Simulation summary

1. hydroxylated α-cristobalite SiO2(101) (single silanols, 4.9 OH/nm²), band of the O-H stretch of hydrogen-bonded OH bonded to Hf and Si (one mode per cell) at the reacting site before the step O-HfCl3* + MeNH2 → O-HfCl2(NHMe)* + HCl (earlier: HfCl4 binds at O-H and loses Cl as HCl), supercell cross-section 1.6 nm²: GGA-PBEsol (remark: such values missed their lab check in r2SCAN+rVV10) vibrational frequency in the harmonic approximation 3267 cm^-1
2. m-HfO2, complex formed by carbon replacing oxygen and lutetium replacing hafnium (CO–LuHf), charge +2, spin 1/2, on the O site with 3 Hf at a mean 2.08 Å, about C1 symmetry, nucleus: Hf with 7 O at 2.08 to 2.20 Å, 2.91 Å from the atom with the most spin: DD-PBE0 on HSE06 geometries atomic spin population (Voronoi partitioning) 0.010 electrons